{"formula": "beta-Si3N4", "case": "vacancy-B pair (V_N–B_Si), charge -1, spin 1/2, on the N site with 3 Si at a mean 1.73 Å, about Cs symmetry, nucleus: N with 3 Si at 1.73 to 1.74 Å, 4.49 Å from the atom with the most spin, mean of 2 alike", "xc": "PBEsol on HSE06 geometries", "remark": "this charge is never the stable one", "isotropic ¹⁴N hfcc [MHz]": 4.12, "dipolar hyperfine coupling T of ¹⁴N (A∥ = A_iso + 2T) [MHz]": 0.18, "¹⁴N quadrupole coupling constant e²qQ/h [MHz]": -2.18, "spin-up minus spin-down electron count in the atom's Voronoi cell [electrons]": 0.006}
{"formula": "AlN", "case": "interstitial C (C_i), charge +1, spin 1/2, about Cs symmetry, nucleus: N with 1 C at 1.24 Å and 2 Al at 1.91 Å, with the most spin", "xc": "PBEsol on HSE06 geometries", "isotropic ¹⁴N hfcc [MHz]": 5.90, "dipolar hyperfine coupling T of ¹⁴N (A∥ = A_iso + 2T) [MHz]": 21.9, "¹⁴N quadrupole coupling constant e²qQ/h [MHz]": 2.38, "spin-up minus spin-down electron count in the atom's Voronoi cell [electrons]": 0.421}
{"formula": "GaN", "case": "antisite Ga on the N sublattice (Ga_N), charge +3, spin 1/2, about Cs symmetry, nucleus: N with 4 Ga at 1.85 to 1.97 Å, 3.49 Å from the atom with the most spin, mean of 2 alike", "xc": "hybrid DFT (HSE06)", "remark": "this charge is never the stable one", "isotropic ¹⁴N hfcc [MHz]": 6.56, "dipolar hyperfine coupling T of ¹⁴N (A∥ = A_iso + 2T) [MHz]": 1.56, "¹⁴N quadrupole coupling constant e²qQ/h [MHz]": 0.71, "EFG asymmetry parameter η": 0.24, "spin-up minus spin-down electron count in the atom's Voronoi cell [electrons]": 0.031, "site-projected net spin of s character (PAW sphere) [electrons]": 0.003}
{"formula": "Si2N2O", "sg": "Cmc21", "case": "vacancy of O, charge -1, spin 1/2, about C1 symmetry, nucleus: N with 3 Si at 1.71 to 1.84 Å, 1.84 Å from the atom with the most spin", "xc": "r²SCAN on HSE06 geometries", "remark": "in a test radical the isotropic part was over 25% off the all-electron value", "isotropic ¹⁴N hfcc [MHz]": 30.5, "dipolar hyperfine coupling T of ¹⁴N (A∥ = A_iso + 2T) [MHz]": 1.25}